First-principles data

Calculations on near-interfacial V_In in an amorphous HfO2/In3GaZn2O8 bilayer, both layers amorphous (3.2 Å into the amorphous In3GaZn2O8 from interface 1) with r2SCAN (remark: one site in one model; the glass itself may hold the carrier; includes a wider rearrangement of the stack; the same calculation in HSE06 missed its lab check) yield a defect level (+1/0) above EV of a-In3GaZn2O8 of 0.21 eV and a defect level (0/-1) above EV of a-In3GaZn2O8 of 0.21 eV.
Calculations on an O vacancy near the interface of amorphous Al2O3 on amorphous In3GaZn2O8 (0.4 Å into the amorphous In3GaZn2O8 from interface 1) with TASK (remark: one site in one model; one charge is only metastable; the glass itself may hold the carrier; a lower structure may be missing; the same calculation in HSE06 missed its lab check) yield a defect level (+2/+1) above EV of a-In3GaZn2O8 of 2.80 eV.